DFT results

- I + Re system (two neutral atoms in free space), lowest electronic state found, spin-unrestricted: scalar-relativistic r2SCAN twice the total spin projection (2S_z) at 1.8 Å 4, twice the total spin projection (2S_z) at 2 Å 4, twice the total spin projection (2S_z) at 2.2 Å 4, twice the total spin projection (2S_z) at 2.4 Å 6
- Be + Ni system (two neutral atoms in free space), lowest electronic state found, spin-unrestricted: scalar-relativistic LDA (remark: unlike r2SCAN's) twice the total spin projection (2S_z) at 0.5 Å 0.00, twice the total spin projection (2S_z) at 0.6 Å 0.00
- Xe + Xe system (two neutral atoms in free space), lowest electronic state found, spin-unrestricted: scalar-relativistic r2SCAN twice the total spin projection (2S_z) at 1.5 Å 2, twice the total spin projection (2S_z) at 1.6 Å 2, twice the total spin projection (2S_z) at 1.8 Å 2, twice the total spin projection (2S_z) at 2 Å 0.00, twice the total spin projection (2S_z) at 2.2 Å 0.00, twice the total spin projection (2S_z) at 2.4 Å 0.00
- Al + Tc system (two neutral atoms in free space), lowest electronic state found, spin-unrestricted: scalar-relativistic r2SCAN twice the total spin projection (2S_z) at 1.3 Å 2, twice the total spin projection (2S_z) at 1.4 Å 2, twice the total spin projection (2S_z) at 1.5 Å 4, twice the total spin projection (2S_z) at 1.6 Å 4, twice the total spin projection (2S_z) at 1.8 Å 4, twice the total spin projection (2S_z) at 2 Å 4
- Rh + Sb system (two neutral atoms in free space), lowest electronic state found, spin-unrestricted: scalar-relativistic PBE0 (remark: unlike r2SCAN's) twice the total spin projection (2S_z) at 0.5 Å 6, twice the total spin projection (2S_z) at 0.6 Å 2, twice the total spin projection (2S_z) at 2.2 Å 2
- an isolated pair of neutral F and Ar atoms, lowest electronic state found, spin-unrestricted: scalar-relativistic r2SCAN twice the total spin projection (2S_z) at 0.4 Å 1, twice the total spin projection (2S_z) at 0.45 Å 1, twice the total spin projection (2S_z) at 0.5 Å 1, twice the total spin projection (2S_z) at 0.6 Å 1, twice the total spin projection (2S_z) at 0.7 Å 1, twice the total spin projection (2S_z) at 0.8 Å 1
- Cs + Tl system (two neutral atoms in free space), lowest electronic state found, spin-unrestricted: scalar-relativistic r2SCAN (remark: spin-contaminated, so the true ground state's may differ) twice the total spin projection (2S_z) at 0.6 Å 0.00
- Si + Hf system (two neutral atoms in free space), lowest electronic state found, spin-unrestricted: scalar-relativistic ωB97M-V (remark: unlike r2SCAN's) twice the total spin projection (2S_z) at 0.5 Å 2, twice the total spin projection (2S_z) at 1.3 Å 0.00, twice the total spin projection (2S_z) at 1.6 Å 0.00, twice the total spin projection (2S_z) at 2.2 Å 2
- Tc + Ir system (two neutral atoms in free space), lowest electronic state found, spin-unrestricted: scalar-relativistic r2SCAN (remark: spin-contaminated, so the true ground state's may differ) twice the total spin projection (2S_z) at 0.35 Å 0.00
- Te + Xe system (two neutral atoms in free space), lowest electronic state found, spin-unrestricted: scalar-relativistic r2SCAN twice the total spin projection (2S_z) at 0.35 Å 0.00, twice the total spin projection (2S_z) at 0.45 Å 0.00, twice the total spin projection (2S_z) at 0.5 Å 0.00, twice the total spin projection (2S_z) at 0.7 Å 2, twice the total spin projection (2S_z) at 0.8 Å 4, twice the total spin projection (2S_z) at 1 Å 0.00
- Cl + Ba system (two neutral atoms in free space), lowest electronic state found, spin-unrestricted: scalar-relativistic MP2 (remark: unlike r2SCAN's) twice the total spin projection (2S_z) at 1.3 Å 1
- Os + Bi system (two neutral atoms in free space), lowest electronic state found, spin-unrestricted: scalar-relativistic r2SCAN twice the total spin projection (2S_z) at 1.8 Å 1, twice the total spin projection (2S_z) at 2 Å 1
- an isolated pair of neutral K and Ir atoms, lowest electronic state found, spin-unrestricted: scalar-relativistic MP2 (remark: unlike r2SCAN's) twice the total spin projection (2S_z) at 2 Å 0.00
- Te + I system (two neutral atoms in free space), lowest electronic state found, spin-unrestricted: scalar-relativistic CCSD(T) (remark: unlike r2SCAN's) twice the total spin projection (2S_z) at 0.9 Å 3
- Ne + V system (two neutral atoms in free space), lowest electronic state found, spin-unrestricted: scalar-relativistic CCSD(T) (remark: unlike r2SCAN's) twice the total spin projection (2S_z) at 2.2 Å 3, twice the total spin projection (2S_z) at 2.4 Å 3, twice the total spin projection (2S_z) at 2.6 Å 3
- He + Ag system (two neutral atoms in free space), lowest electronic state found, spin-unrestricted: scalar-relativistic r2SCAN twice the total spin projection (2S_z) at 0.3 Å 1, twice the total spin projection (2S_z) at 0.35 Å 1, twice the total spin projection (2S_z) at 0.4 Å 1, twice the total spin projection (2S_z) at 0.45 Å 1, twice the total spin projection (2S_z) at 0.5 Å 1, twice the total spin projection (2S_z) at 0.6 Å 1
- an isolated pair of neutral Sr and Cs atoms, lowest electronic state found, spin-unrestricted: scalar-relativistic r2SCAN twice the total spin projection (2S_z) at 0.35 Å 3, twice the total spin projection (2S_z) at 0.4 Å 1, twice the total spin projection (2S_z) at 0.45 Å 1, twice the total spin projection (2S_z) at 0.5 Å 3, twice the total spin projection (2S_z) at 0.6 Å 1, twice the total spin projection (2S_z) at 0.7 Å 1
- He + Mn system (two neutral atoms in free space), lowest electronic state found, spin-unrestricted: scalar-relativistic r2SCAN twice the total spin projection (2S_z) at 0.25 Å 3, twice the total spin projection (2S_z) at 0.3 Å 3, twice the total spin projection (2S_z) at 0.8 Å 3, twice the total spin projection (2S_z) at 0.9 Å 3, twice the total spin projection (2S_z) at 1 Å 3, twice the total spin projection (2S_z) at 1.2 Å 5
- Li + Li system (two neutral atoms in free space), lowest electronic state found, spin-unrestricted: scalar-relativistic CCSD(T) (remark: less sure, as one determinant describes the pair poorly; unlike r2SCAN's) twice the total spin projection (2S_z) at 0.7 Å 0.00, twice the total spin projection (2S_z) at 0.8 Å 0.00, twice the total spin projection (2S_z) at 0.9 Å 0.00, twice the total spin projection (2S_z) at 1 Å 0.00, twice the total spin projection (2S_z) at 1.1 Å 0.00, twice the total spin projection (2S_z) at 1.2 Å 0.00
- F + Sc system (two neutral atoms in free space), lowest electronic state found, spin-unrestricted: scalar-relativistic LDA (remark: unlike r2SCAN's) twice the total spin projection (2S_z) at 0.4 Å 0.00, twice the total spin projection (2S_z) at 1 Å 0.00
- Y + Sn system (two neutral atoms in free space), lowest electronic state found, spin-unrestricted: scalar-relativistic r2SCAN twice the total spin projection (2S_z) at 2.2 Å 1
- S + Y system (two neutral atoms in free space), lowest electronic state found, spin-unrestricted: scalar-relativistic PBE0 (remark: unlike r2SCAN's) twice the total spin projection (2S_z) at 1.3 Å 1
- Cl + Au system (two neutral atoms in free space), lowest electronic state found, spin-unrestricted: scalar-relativistic r2SCAN twice the total spin projection (2S_z) at 0.3 Å 0.00, twice the total spin projection (2S_z) at 0.35 Å 0.00, twice the total spin projection (2S_z) at 0.4 Å 0.00, twice the total spin projection (2S_z) at 0.45 Å 0.00, twice the total spin projection (2S_z) at 0.5 Å 0.00, twice the total spin projection (2S_z) at 0.6 Å 0.00
- F + F system (two neutral atoms in free space), lowest electronic state found, spin-unrestricted: scalar-relativistic r2SCAN twice the total spin projection (2S_z) at 0.07 Å 0.00, twice the total spin projection (2S_z) at 0.1 Å 0.00, twice the total spin projection (2S_z) at 0.125 Å 0.00, twice the total spin projection (2S_z) at 0.15 Å 0.00, twice the total spin projection (2S_z) at 0.2 Å 2, twice the total spin projection (2S_z) at 0.25 Å 2
- Zn + Nb system (two neutral atoms in free space), lowest electronic state found, spin-unrestricted: scalar-relativistic Hartree-Fock (remark: unlike r2SCAN's) twice the total spin projection (2S_z) at 1.2 Å 5, twice the total spin projection (2S_z) at 1.3 Å 5
- F + Mg system (two neutral atoms in free space), lowest electronic state found, spin-unrestricted: scalar-relativistic PBE0 (remark: unlike r2SCAN's) twice the total spin projection (2S_z) at 0.4 Å 1
- Tc + In system (two neutral atoms in free space), lowest electronic state found, spin-unrestricted: scalar-relativistic r2SCAN twice the total spin projection (2S_z) at 0.35 Å 4, twice the total spin projection (2S_z) at 0.4 Å 4, twice the total spin projection (2S_z) at 0.45 Å 4, twice the total spin projection (2S_z) at 0.5 Å 6, twice the total spin projection (2S_z) at 0.6 Å 0.00, twice the total spin projection (2S_z) at 0.7 Å 0.00
- Ti + Xe system (two neutral atoms in free space), lowest electronic state found, spin-unrestricted: scalar-relativistic r2SCAN (remark: spin-contaminated, so the true ground state's may differ) twice the total spin projection (2S_z) at 0.3 Å 0.00, twice the total spin projection (2S_z) at 0.35 Å 0.00, twice the total spin projection (2S_z) at 1.6 Å 2
- F + Sn system (two neutral atoms in free space), lowest electronic state found, spin-unrestricted: scalar-relativistic ωB97M-V (remark: unlike r2SCAN's) twice the total spin projection (2S_z) at 0.4 Å 1, twice the total spin projection (2S_z) at 0.5 Å 1, twice the total spin projection (2S_z) at 1 Å 1
- Ru + Lu system (two neutral atoms in free space), lowest electronic state found, spin-unrestricted: scalar-relativistic r2SCAN twice the total spin projection (2S_z) at 0.35 Å 1, twice the total spin projection (2S_z) at 0.4 Å 3, twice the total spin projection (2S_z) at 0.45 Å 1, twice the total spin projection (2S_z) at 0.5 Å 1, twice the total spin projection (2S_z) at 0.6 Å 1, twice the total spin projection (2S_z) at 0.7 Å 1
- Ne + Ca system (two neutral atoms in free space), lowest electronic state found, spin-unrestricted: scalar-relativistic r2SCAN twice the total spin projection (2S_z) at 1 Å 0.00, twice the total spin projection (2S_z) at 1.1 Å 0.00, twice the total spin projection (2S_z) at 1.2 Å 0.00, twice the total spin projection (2S_z) at 1.3 Å 0.00, twice the total spin projection (2S_z) at 1.4 Å 0.00, twice the total spin projection (2S_z) at 1.5 Å 0.00
- Ca + Ir system (two neutral atoms in free space), lowest electronic state found, spin-unrestricted: scalar-relativistic r2SCAN twice the total spin projection (2S_z) at 1.3 Å 1, twice the total spin projection (2S_z) at 1.4 Å 1, twice the total spin projection (2S_z) at 1.5 Å 1, twice the total spin projection (2S_z) at 1.6 Å 1, twice the total spin projection (2S_z) at 1.8 Å 1, twice the total spin projection (2S_z) at 2 Å 1